DFT results

formula; symmetry; method; misfit strain for the best symmetry-preserving match to MgO(001) [%]; minimum coincidence cell area A_min on MgO(001) for misfit up to 2% [Å²]; misfit strain for the best simple symmetry-preserving match to MgO(001) [%]; strain ε at the optimal simple lattice match with MgO(001) [%]
Fe₅SiB₂; I4/mcm; DFT-r2SCAN; 7.2; 150; 7.2; 7.2
PrFe₄B₄; P4₂/n; DFT-r2SCAN; 16.8; 230; 16.8; 16.8